First-principles data

[r2SCAN+rVV10] amorphous Si:H at 10 at.% H concentration (cell composition H12Si108), one CH4 molecule, at one cell's bottleneck, in a ring of 11 Si atoms, centred 0.84 Å from the nearest atom of the undisturbed glass, closest contact H to H 1.86 Å, at the transition state (remark: a learned potential made the glass): 13th highest harmonic frequency of the guest (host atoms fixed) = 260 cm^-1, 14th highest harmonic frequency of the guest (host atoms fixed) = 190 cm^-1
[HSE06 ΔSCF on r2SCAN geometries] In-Ga-Zn oxide (amorphous, 1:3:6 metal atomic ratio), defect-free (remark: such values missed their lab check; a learned potential made the glass): change in the mean binding-energy difference O 1s less In 3d (relative to crystalline In2O3, highest of 4 quenched samples) = 0.33 eV, sample-to-sample variation (1σ) of the shift in the average O 1s minus In 3d binding-energy separation for 4 quenched samples = 0.13 eV, change in the mean binding-energy difference O 1s less Zn 2p (relative to crystalline ZnO, mean over 4 quenched samples) = -0.21 eV, change in the mean binding-energy difference O 1s less Zn 2p (relative to crystalline ZnO, lowest of 4 quenched samples) = -0.22 eV, change in the mean binding-energy difference O 1s less Zn 2p (relative to crystalline ZnO, highest of 4 quenched samples) = -0.20 eV, sample-to-sample variation (1σ) of the shift in the average O 1s minus Zn 2p binding-energy separation for 4 quenched samples = 0.01 eV